AgCu4 [P4/nmm], (101) surface, 10.7 Å film; EAM (force field); surface energy: 1.30 J/m2
Co1 Mo2 Ni1 [P4/mmm, #123], point defect V_Ni^{0}, 32-site supercell, all Δμ = 0 relative to the elemental phases; DFT-PBEsol; formation energy: 2.44 eV
lutetium oxyselenide (Lu2O2Se) [P6_3/mmc, #194], (11-20) surface plane, 7.4 Å slab; SCAN+rVV10; electron affinity: 2.82 eV
monazite-type LaAsO4 [P21/c], Ge substituting for As, 1 in 4; BEEF-vdW; net spin moment of the cell: 1 μB; largest spin moment on one atom: 0.555 μB
C2 P1 S3 Y6 [C2/m, #12]; DFT-r2SCAN; lattice constant a: 6.603 Å; lattice constant b: 11.43 Å; lattice constant c: 6.754 Å; density: 4.720 g/cm³; mean distance to the nearest neighbour: 2.614 Å; β of the conventional cell: 109.1 °
Ag2 Si1 Te3 [Cc, #9]; DFT-r2SCAN; formation energy: -0.10 eV/atom
ordered HfS1.5Se0.5 [P-3m1, #164], nanosheet, 1-layer slab; HSE06+D3; computed smallest direct gap: 1.682 eV
Cs2 Sn1 Te4 Zn1(100) [I-42m, #121], 13.5 Å slab; HSE12s+SOC; electron affinity: 3.69 eV
Li3 S1 Se3 Ta1 [R3m, #160], point defect As_Se, on 1 of 12 sublattice sites; DFT (LDA); computed widest gap near the Fermi level: 1.927 eV; computed gap between filled and empty levels: 0.102 eV
Bi2 In2 Pd4 Sb1 Sn1 [Cm, #8]; r2SCAN+SOC (remark: doubtful: it includes the strain energy of another functional's geometry); formation energy: -0.33 eV/atom
Rh9 Ti2 Zn1 [P4/mmm, #123], point defect Rh_Ti^{0}, 48-atom host supercell; r2SCAN+D3(BJ)-ATM; density of states within about 0.4 eV of the Fermi level: 0.873 states/eV per atom
Cs2Hg2Br2I3Cl [Pm]; DFT-r2SCAN; volume: 45.4 Å³/atom
Co2 In3 [P-3m1, #164]; DFT-HSE06; computed band gap: 0.00 eV
scheelite-type barium molybdate(001) [I4_1/a, #88], 9.5 Å slab; DFT-HSE06; electron affinity: 2.38 eV
TiMo3S2Se6 [P3m1]; MS-PBEl; density of states within about 0.4 eV of the Fermi level: 0.120 states/eV per atom
At2 Cd1 [C2/m, #12]; DFT (LDA); electron effective mass: 0.10 m_e